[LDA] triclinic CdSc2SeTe3 (space group No. 1): transverse speed of sound in a polycrystal = 1.287 km/s, elastic Debye temperature = 135.4 K
[PET-OMAD-S (machine-learned potential)] tetragonal ordered Hf0.5Zr2.5As4 (space group No. 82): transverse speed of sound in a polycrystal = 2.806 km/s, elastic Debye temperature = 349.9 K
[MACE-MPA-0+D3(BJ) (machine-learned potential)] monoclinic CdMgS3SeZn2 (space group No. 8): transverse speed of sound in a polycrystal = 2.313 km/s, elastic Debye temperature = 274.9 K
[GGA-PBEsol] monoclinic Ag2Al2SSeTe2 (space group No. 5): transverse speed of sound in a polycrystal = 1.778 km/s, elastic Debye temperature = 200.7 K
[GGA-PBEsol] monoclinic MnNb2O6 (manganese niobate) (space group No. 12): transverse speed of sound in a polycrystal = 2.921 km/s, elastic Debye temperature = 421.3 K
[PET-OMAD-S (machine-learned potential)] tetragonal As4CuSiSnZn (space group No. 82): transverse speed of sound in a polycrystal = 2.148 km/s, elastic Debye temperature = 254.6 K
[SevenNet-l3i5 (machine-learned potential)] monoclinic BrS2Sb2ScSe2 (space group No. 12): transverse speed of sound in a polycrystal = 1.545 km/s, elastic Debye temperature = 171.9 K
[PET-MAD-S 1.6 (machine-learned potential)] monoclinic ordered MgSe0.5S1.5 (space group No. 6): transverse speed of sound in a polycrystal = 2.633 km/s, elastic Debye temperature = 316.9 K